Computed values

interstitial H in amorphous In-Zn oxide (In:Zn = 1:3), 153-atom sample no. 3 by HSE06 (relaxed in HSE06) (remark: a learned potential made the glass; the activation energy is too high, to judge by measurements) -> long-range migration barrier from the lowest-energy site, charge state +1 1.53 eV
transition state of the gas-phase abstraction Ni(dmap)2 + H → Ni(CH3N(CH3)CH2C(CH3)O)(dmap) + H2, doublet path; dmap: 1-dimethylamino-2-propoxide by ωB97X-D3(BJ) -> length of the breaking C–H bond 1.16 Å, MBO of the breaking C–H bond 0.79, forming H–H bond length 1.40 Å, Mayer bond order of the forming H-H bond 0.12
tetragonal copper dialuminide [I4/mcm, No. 140], free-standing wire, 1 nm across and running along [100],, 33-atom Al22Cu11 repeat unit by PBEsol on rescaled r2SCAN geometries (remark: partly reconstructed from the ideal cut) -> Fermi-level DOS per atom 0.299 states/(eV atom)
SiHCl3 adsorbed on bare TiSi2(001), Strukturbericht type C54, coverage 0.64 per nm², reacted: split into SiHCl2 (on Si and Ti) and Cl (on Ti), 1 Si-Cl bond opened by optB88-vdW (remark: not checked against measurements; the thin slab distorts; the surface is metastable, as it has a lower form; other products may be lower) -> reactive adsorption energy from the gas (negative if exothermic) -2.67 eV
tetragonal Al3Hf [I4/mmm, No. 139], tetragonal D0_22-ordered, space group I4/mmm (No. 139) by RPBE + defect scattering theory (remark: not checked against measurements; this defect holds the excess only above a site fraction of about 9e-06 at 400 °C) -> Δρ_0 per at.% excess Al, Al_Hf antisite-compensated, dilute limit 26.5 μΩ·cm
w-aluminium nitride, Ti in an interstitial position (Ti_i) by HSE06 (remark: a lower state may be missing; this method missed its lab check on levels) -> E_ZPL (electron capture, initial charge +3) 3.37 eV, Franck-Condon shift d_FC for capture of an electron by a center of charge +3 0.84 eV, average phonon energy for electron capture in charge state +3 90 meV, lower-bound Huang-Rhys factor for capture of an electron by the defect with charge +3 9.3, classical activation energy for non-radiative electron capture by a centre of charge +3 1.89 eV, emission maximum assuming radiative electron capture by a center of charge +3 2.52 eV
Rh(MeCp)(chd) adsorbed on Rh(111), chd: 1,3-cyclohexadiene by detailed balance with unit sticking on rev-vdW-DF2 (remark: this method missed its lab check on binding energies) -> desorption rate constant at 200 °C, log10(k/s⁻¹) 3.0, desorption rate constant at 300 °C, log10(k/s⁻¹) 5.4, desorption rate constant at 400 °C, log10(k/s⁻¹) 7.1
Bi_5 cluster adsorbed on Mo(110), lowest-energy structure found, unreacted with the surface by RPBE (remark: the same calculation in r2SCAN+rVV10 missed its lab check; a larger cell may hold a lower, longer shape) -> cluster binding energy per atom vs. separated adatoms on the surface (positive = bound) -0.14 eV, energy to remove one atom from the cluster as an isolated adatom -0.11 eV, binding energy per atom relative to free atoms (positive = bound) 3.61 eV, energy to split into supported clusters of 3 and 2 atoms -0.18 eV
Ru in place of one Si atom in the top plane of the Si-terminated hexagonal MoSi2(10-11) surface by BEEF-vdW on rescaled rev-vdW-DF2 geometries (remark: the same calculation in rev-vdW-DF2 missed its lab check on pure metals; metastable, as a structure with a displaced host atom lies lower) -> Ru_Si defect formation energy with chemical potentials from solid Ru and solid Si 1.53 eV, ΔE_seg (this site minus the equivalent site at 4.5 Å depth) -0.58 eV
perovskite BaTiO3:Ca (7 Ca_Ba per 8 f.u.), one stress-free SQS supercell, Pm symmetry, a_pc ≤ b_pc ≤ c_pc by r2SCAN+rVV10 (remark: not checked against measurements; the cell is polar, so this may be a frozen ferroelectric's response; includes local shifts around the defects) -> ionic polarisation (point-charge model, formal valences) 30.2 μC/cm²
WBr5/t-WSi2(112) (Si-terminated) by r2SCAN+rVV10//rev-vdW-DF2 (remark: the same calculation in rev-vdW-DF2 missed its lab check on binding energies) -> Gibbs free energy change on adsorption (harmonic) at 200 °C and 10 Pa -2.29 eV, Gibbs free energy change on adsorption (harmonic) at 300 °C and 10 Pa -2.00 eV, Gibbs free energy change on adsorption (harmonic) at 400 °C and 10 Pa -1.71 eV
gaseous SnMe3(SiCl3)⁻, doublet, anion of: trimethyl(trichlorosilyl)tin by ωB97X-D3(BJ) -> zero-point energy 3.046 eV
gaseous CHFCl, name: chlorofluoromethyl radical by ωB97M-V without VV10//ωB97X-D3(BJ) (remark: not checked against measurements) -> electronic contribution to the mean static polarizability 4.42 Å3
Sb (single atom) / free-standing pristine 1L 1T-HfSe2 by HSE06+rVV10 on r2SCAN+rVV10 geometries (remark: the same calculation in r2SCAN+rVV10 missed its lab check; may not be converged) -> depth of the deepest binding site below the free-atom energy (positive if bound) 0.53 eV, transition-state energy for penetration relative to the free atom 2.20 eV
N on O's site in amorphous In-Ga-Zn oxide (In:Ga:Zn = 1:2:1), charge 0, with N bonded to Ga at 1.90 Å, Zn at 1.92 Å, In at 2.15 Å by r2SCAN (remark: a learned potential made the glass) -> atoms-in-molecules (AIM) charge on that nitrogen atom -1.12 e
(101)-oriented alpha-cristobalite SiO2 with 4.9 Q3 Si-OH surface sites per nm², band of the O-H stretch of OH bonded to Hf (the highest in wavenumber of 3 such; one mode per cell) at the reacting site before the step Hf-O-H* + SiH3(NiPr2) → Hf-O-SiH3* + HNiPr2 (earlier: HfCl4 binds at O-H and loses Cl as HCl, then H2O replaces the grafted group's Cl with OH, releasing HCl (three times)), simulation cell of 1.6 nm² by rev-vdW-DF2 (remark: not checked against measurements) -> IR intensity per cell with the field normal to the surface 100 km/mol
wurtzite GaN with Li on 4.17% of the cation sites and Si on 8.33% of the cation sites, stress-free, one quasi-random Ga42Si4Li2N48 cell, single domain by r2SCAN (remark: the same calculation in r2SCAN+rVV10 missed its lab check) -> piezo coefficient d33 2.5 pm/V, piezo coefficient d31 -1.3 pm/V, piezo coefficient d15 -2.8 pm/V, clamped-film piezoelectric coefficient d33,f along c 1.90 pm/V
a Ge dangling bond (backed by three Ge) near the interface of GeO2 on Ge(001), 0.9 Å into the Ge from interface 1, total charge -1, reaction: Ge-H + H in a bond of the channel → bare Ge + H2 by HSE06 + transition-state theory with a kT/h prefactor (remark: one path at one site in one model; the bonds that change differ from those named; not checked against measurements) -> common logarithm of the forward rate coefficient in s⁻¹, with zero-point correction, at 125 °C 7.2, common logarithm of the forward rate coefficient in s⁻¹, with zero-point correction, at 400 °C 9.7, log10(k_reverse [s⁻¹]) at 125 °C, incl. ZPE -7.5, log10(k_reverse [s⁻¹]) at 400 °C, incl. ZPE 1.1
the aqueous conversion of [Ag(NH2OH)(H2O)3]⁺ (roughly seesaw, singlet, ligand bound by 1 amine N, protonated at O on N) to [Ag(NH2OH)(H2O)2]⁺ (T-shaped, singlet, ligand bound by 1 amine N, protonated at O on N), balanced by liquid water; ligand, in any protonation state: hydroxylamine by r2SCAN-D4/SMD//B3LYP-D4 with no outer waters (remark: not checked against measurements) -> change in standard Gibbs free energy at 25 °C -0.9 kJ/mol
amorphous 3:1:2 indium-gallium-zinc oxide, Ga atom (bonded to 4 O; 3.89 Å from the defect) (the higher in coupling of 2 such) at an O vacancy holding two H (charge 0; as two H on metals; the missing O was bonded to 4 In; nearest metals In at 1.9 Å, In at 2.2 Å, In at 2.4 Å, In at 2.4 Å and Ga at 3.4 Å) by HSE06 on r2SCAN geometries (remark: such values missed their lab check; a learned potential made the glass) -> ⁷¹Ga quadrupole coupling constant (C_Q) 21.9 MHz
amorphous HfO2 with 6.7 F per nm², reaction HfH3* + F* + SiH4(g) → HfH4* + SiH3F(g) at a top Hf atom (originally bonded to 5 F and 1 O), 1.19 nm² cell by RPBE//r2SCAN+rVV10 (remark: not checked against measurements; one patch of a glass that a learned potential made; the surface is metastable, as it has a lower form) -> reaction energy of the ligand uptake step 0.61 eV
one N atom on free-standing pristine hexagonal bilayer SiO2 by r2SCAN+rVV10 (remark: r2SCAN+rVV10 missed the one such barrier measured; the atom probably desorbs more easily than it passes) -> barrier height for translocation through the sheet starting from where it lands 0.29 eV
polar orthorhombic (Pca2_1) Hf0.5Zr0.5O2, Al on 12.5% of cation sites, Ce on 6.25% of cation sites, compensating O vacancies on 3.12% of O sites, fully relaxed, one Hf13Zr13Al4Ce2O62 special quasirandom structure (SQS), single-domain, x_1 along the long axis and x_3 along P, with P referenced to fluorite by PBEsol (remark: not checked against measurements) -> second-order elastic constant C11 302 GPa, second-order elastic constant C22 330 GPa, second-order elastic constant C33 338 GPa, second-order elastic constant C23 108 GPa, second-order elastic constant C13 95 GPa, second-order elastic constant C12 120 GPa
diamond cubic elemental silicon [Fd-3m, No. 227], Zn–Fe defect pair (Zn_Si–Fe_i), charge 0, spin 2, about Cs symmetry, nucleus: Si with 4 Si at 2.34 to 2.36 Å, 4.81 Å from the atom with the most spin, mean of 2 alike by HSE06 (remark: the isotropic part lacks core polarization) -> ²⁹Si isotropic hf coupling (A_xx + A_yy + A_zz)/3 -6.38 MHz, anisotropic part b of the silicon-29 hyperfine interaction (where A∥ = a + 2b) -1.35 MHz